Simulation summary

Calculations on a-Si$_{0.7}$Ca$_{0.24}$B$_{0.06}$O$_{1.346}$N$_{0.256}$ with r²SCAN+rVV10 (remark: a learned potential made the glass) yield an electronic dielectric constant of 2.59 and a static dielectric constant of 6.57.
With r²SCAN+rVV10, we obtain for amorphous Sn58Ge28In14 oxide (remark: a learned potential made the glass; this method failed its lab check; its conductivities tend to be low) a Allen-Feldman thermal conductivity at 300 K of 0.719 W/(m K) and a thermal diffusivity at 300 K of 0.301 mm²/s.
With r²SCAN+rVV10, we obtain for a-Si$_{0.93}$Mg$_{0.07}$O$_{0.246}$N$_{1.122}$ (remark: a learned potential made the glass) a harmonic heat capacity (500 K) of 0.964 J/(g K) and a harmonic heat capacity (600 K) of 1.03 J/(g K).
Calculations on a-Ge$_{35}$Sb$_{14}$Te$_{22}$Se$_{29}$ with r²SCAN+rVV10 (remark: a learned potential made the glass) yield a harmonic heat capacity (500 K) of 0.263 J/(g K) and a harmonic heat capacity (600 K) of 0.264 J/(g K).